formula	case	method	remark	result
decomposition of adsorbed CHCHCH to adsorbed C2H2 and adsorbed CH on N/Ti-terminated TiN(100)	-	harmonic transition-state theory on r2SCAN+rVV10//rev-vdW-DF2	the same calculation in rev-vdW-DF2 missed its lab check on barriers	log10 of the forward rate constant in s⁻¹ (200 °C) -8.6; log10 of the forward rate constant in s⁻¹ (300 °C) -5.1; log10 of the forward rate constant in s⁻¹ (400 °C) -2.5; log10 of the backward rate constant in s⁻¹ (300 °C, per site at unit coverages) 9.3
reaction Ru(C2H5)Cp(CO)2* → Ru(C2H4)Cp(CO)2* + H* on Ru(0001) precovered with 5.0 O per nm²	1.59 nm² of surface per periodic cell	harmonic transition-state theory on optB88-vdW//rev-vdW-DF2	the same calculation in rev-vdW-DF2 missed its lab check on clean surfaces' barriers; may be too fast, as any rise to the separated fragments isn't counted	log10 of the forward rate constant in s⁻¹ (200 °C) 3.4; log10 of the forward rate constant in s⁻¹ (300 °C) 4.8; log10 of the forward rate constant in s⁻¹ (400 °C) 5.9; log10 of the reaction probability per collision from the gas (300 °C, if the layer doesn't block it) 0.0